crystal; symmetry; system; theory; remark; result; experimental value
tetragonal BeSnP₂; I4̄2d, No. 122; substitutional Cr impurity at the Sn site (Cr_Sn); the study of a defect (r2SCAN, against HSE06's band edges); -; mid-gap defect formation energy in the most favourable chemical-potential limit 1.49 eV; -
orthorhombic Th₂Zr₃Ge₄; Pnma, No. 62; -; r²SCAN; -; "E_surf for the lowest-energy termination of the most easily formed face 1.36 J m⁻²; Φ (lowest-energy face, lowest-energy termination) 4.10 eV"; -
Ni5Pt6; P1; -; r²SCAN; -; "rigidity modulus 80 GPa; Young's modulus 215 GPa"; -
AgAlSeS; Cc; -; the study of doping limits (r2SCAN, against HSE06's band edges); -; "n-type Fermi-level limit below EC 0.97 eV; p-type Fermi level limit above Ev 0.04 eV"; -
trigonal Bi₄GeTe₇; P3̄m1, No. 164; -; r2SCAN+rVV10; -; "D_calc 7.42 g/cc; decomposition energy ΔEd (compound minus competing phases) 13 meV/atom; cohesive energy 2.85 eV/atom"; density = 7.61 g/cm³ (hexagonal)
Bi(N3)3; P-1; -; r2SCAN+D4; -; bulk modulus 22 GPa; -
YNi4In6; P-6m2; (11-21) surface, no spin; r²SCAN; -; surface energy per unit area 1.06 J m⁻²; -
orthorhombic YbBi₂; Cmcm, No. 63; -; r2SCAN+rVV10; -; mean atomic volume 29.2 Å³ per atom; -
monoclinic Bi₂In₄Te₉(101) surface; P2₁/m, No. 11; -; HSE06, as a correction to r2SCAN+rVV10; -; "HSE06 depth of the valence band maximum below the vacuum level 4.81 eV; HSE06 electron affinity of the most stable surface 3.95 eV"; -
tetragonal spinel Cu₂GeO₄; -; -; r²SCAN; -; magnetic moment per atom 0.00 μ_B/atom; -
monoclinic KLuGe₂O₆; C2/c, No. 15; -; r²SCAN; -; magnetic moment per atom 0.00 μ_B/atom; -
cubic Co₂InSn; Fm3̄m, No. 225; -; r²SCAN; -; mean atomic volume 15.0 Å³ per atom; -
rhombohedral K₄Sn₂Si₃O₁₂; R3̄c, No. 167; -; PBE0; -; ΔHf -2.28 eV/atom; -
CaSbO3; R3; -; HSE; -; computed electronic band gap 3.10 eV; -
Ca2TiPt7As3; I-4m2; -; r²SCAN; -; bulk modulus 146 GPa; -
monoclinic Zn₁₆Ga₈AsO₁₆N₇; Pm, No. 6; -; HSE06 with spin-orbit coupling; -; "Rashba character of the spin texture around the conduction band minimum in HSE06 0.00 %; valley splitting Δv of the valence band edge at the HSE06 level 0.000 meV; direct–fundamental bandgap difference ΔEg in HSE06 with SOC 0.03 eV"; -
Ho4Te3S4; C2/m; -; r2SCAN+rVV10, for its lowest face; 4f levels left out; "surface energy 0.53 J m⁻²; ionization potential of the surface 5.59 eV"; -
tetragonal NiPd₅; P4/mmm, No. 123; -; r²SCAN; -; "largest atomic magnetic moment 1.11 μ_B; μ_0M_s 0.36 T; magnitude of the spin polarization at the Fermi level 67 %; energy gain of the FM state over the most stable alternative spin configuration 28 meV per magnetic atom"; -
tetragonal MgPdIn₄; I4/mcm, No. 140; -; r²SCAN; -; "D_calc 7.34 g/cc; decomposition energy ΔEd (compound minus competing phases) -2 meV/atom; cohesive energy 2.87 eV/atom; D(EF) 0.40 per eV per atom"; -
orthorhombic ZnAl₄S₇; Pmn2₁, No. 31; -; r2SCAN+rVV10; -; mean atomic volume 24.1 Å³ per atom; -
monoclinic Bi₃SbSe₆(103̄) surface; P2₁/m, No. 11; -; r2SCAN+D4; -; surface energy per unit area 0.26 J m⁻²; -
tetragonal Sc₄Ni₃Ru(001) surface; P4/mmm, No. 123; ISPIN = 1; r²SCAN; -; surface energy per unit area 1.77 J m⁻²; -
CuCr2O4; I41/amd; -; r2SCAN+U; -; "D_calc 5.39 g/cc; decomposition energy ΔEd (compound minus competing phases) 5 meV/atom"; density = 5.4 g/cm³ (tetragonal, 298 K)
monoclinic Hg₈Cd₃WTe₈S₄; Cm, No. 8; -; r2SCAN+rVV10; -; bulk modulus 42 GPa; -
tetragonal LaPd₂Zn₂; I4/mmm, No. 139; -; r²SCAN; -; computed electronic band gap 0.00 eV; -
monoclinic CdAl₄As₄S; Cm, No. 8; -; r²SCAN; -; ΔHf -0.60 eV/atom; -
m-Ni₄B₃; -; interstitial He (Heᵢ); r²SCAN; -; "binding energy of a single interstitial He atom -3.42 eV; relaxation volume Ω_rel of an interstitial helium atom 9.1 Å^3; change in total magnetic moment of the cell on adding one He atom 0.00 μ_B"; -
hexagonal FeCo₇; P6̄m2, No. 187; -; r²SCAN; -; ΔHf 0.05 eV/atom; -
tetragonal Cs₂MgBr₄; I4/mmm, No. 139; -; r2SCAN+rVV10; -; bulk modulus 20 GPa; -
monoclinic Na₆MgAl₄Si₁₃O₃₆; C2, No. 5; -; r²SCAN; -; "rigidity modulus 87 GPa; Young's modulus 215 GPa"; -
orthorhombic strontium gallate (SrGa₂O₄); Pnma, No. 62; -; HSE; -; "computed smallest valence-to-conduction band separation at the same k-point 4.64 eV; computed band gap with SOC 4.64 eV"; SrGa2O4 (phase not stated): optical gap = 4.7 eV (optical absorption)
hexagonal BaPd₃Ga₂(202̄1) surface; P6/mmm, No. 191; -; r²SCAN; -; surface energy per unit area 1.03 J m⁻²; -